DFT results

Formula; Symmetry; System; Theory; Calculated band gap Eg [eV]; experiment
4H-SiC; P63mc; +1.5% shear strain between [1-100] and [11-20]; evGW@r²SCAN; 3.32; unstrained SiC (4H, P63mc): band gap = 3.3 eV (indirect)